Calculated properties

BInNSb in R3m, S_N, 1 of 7 replaced
functional: PBE
density of states within about 0.4 eV of the Fermi level: 0.137 states/eV per atom

CuP3Si2 in P3m1, Cu_i^{0}, supercell size: 24 atoms, reference: pure elements
functional: PET-MAD-S 1.6 (machine-learned potential)
formation energy: 0.85 eV

ordered W0.5Mo0.5S2 in Cm, 2D form, number of layers: 2
functional: PBE+D3(BJ)
remark: doubtful
ionization potential: 5.29 eV

Ag4GeCS6 in Cm
functional: PBE
formation energy: -0.02 eV per atom

VAsBr in P3m1, sheet, 1 layer
functional: PBE+D2
density of states within about 0.2 eV of the Fermi level: 0.963 states/eV per atom
spin polarisation near the Fermi level: 88.37 %
largest spin moment on one atom: 0.858 μB

2H-silicon carbide, (10-10) face, H-terminated 10.7 Å slab
functional: PBE
surface energy relative to the bulk and H2 molecules: -0.043 J/m²

AgInNaY, (110)-oriented film, ~8 Å thick, outermost In replaced by Cd
functional: PBEsol
work function: 3.26 eV

B20 nickel monosilicide in P213, (001) face, 6.7 Å thick
functional: PBEsol
work function: 4.67 eV
measured: NiSi (Pnma): work function = 4.84 eV (approximate value)

ordered In0.5Ga0.5Te in P-6m2, Fe_Ga, 1 of 8 replaced
functional: PBE+D3(BJ)
substitution energy: 1.54 eV

MoSe7TeW3 in Pm
functional: r2SCAN
remark: doubtful: it includes the strain energy of another functional's geometry
energy of mixing from W3MoTe8 and W3MoSe8 in the Pm structure: -4.999 meV/atom

PdTi2Zn in P4/mmm, (110) face, 9.0 Å thick
functional: revPBE
density of states within about 0.2 eV of the Fermi level: 1.501 states/eV per atom

LiSrSb in Pnma, (010) surface, 7.1 Å film
functional: PBEsol
ionization potential: 3.30 eV

GeSi2N4 in Pm, neutral N vacancy (site 2 of 8), 28-atom cell, from the pure elements
functional: SCAN
remark: doubtful: it includes the strain energy of another functional's geometry
formation energy: 4.02 eV

rocksalt magnesium sulfide, V_S^{0}, 32-atom supercell
functional: PBEsol
theoretical widest gap near the Fermi level: 1.290 eV
theoretical gap between filled and empty levels: 1.290 eV

silver (Ag), (0001)-oriented film, ~7 Å thick, outermost Ag replaced by Au
functional: PBEsol
mean distance to the nearest neighbour: 2.852 Å
height between the outermost atoms: 4.699 Å
distance from a replaced site to the nearest atom of the rest of the film: 2.869 Å

ordered Sn0.5Ge0.5S in Cm, (010) face, 7.8 Å thick
functional: PBEsol
surface energy: 0.23 J/m²